Simulation summary

crystal	symmetry	system	theory	result
AgSbSeS	R3m	-	HSE06	average electron effective mass 0.21 m0
stannite Cu2HgSnSe4	-	+2% (001) biaxial strain	AM05	strain energy 3.156 meV/atom; direction-averaged in-plane stress σip (positive for tension) 0.985 GPa
NaCl3	R-3m	-	evGW@r2SCAN	theoretical direct gap Eg,dir 6.620 eV
AuAgGa2	Cmcm	-	PBEsol	E_form -0.11 eV per atom